| Formula | Space group | Functional | Largest spin moment on one atom [μB] |
|---|---|---|---|
| Ni6CoV6 | R-3m | PBE | 0.940 |